DFT results

Task: estimate the optB88-vdW//rev-vdW-DF2 result for the reaction Si3H8* → SiH3SiHSiH3* + H* on Mo/Si-terminated tetragonal MoSi2(110) (remark: the same calculation in rev-vdW-DF2 missed its lab check; it probably has a faster way to split).
Answer: TS energy vs. gas-phase reactant -2.57 eV

Q: What does ωB97M-V//ωB97X-D3(BJ) give for the gas-phase conversion of Al(C$_{2}$H$_{5}$)$_{2}$(CH$_{3}$O) to Al(C$_{2}$H$_{5}$)(CH$_{3}$O)$_{2}$ via protonolysis by CH$_{3}$OH with release of C$_{2}$H$_{6}$?
A: The Eckart κ(T) for the highest transition state at T = 100 °C is 1, the Eckart κ(T) for the highest transition state at T = 200 °C is 1, the Eckart κ(T) for the highest transition state at T = 300 °C is 1 and the Eckart κ(T) for the highest transition state at T = 400 °C is 1.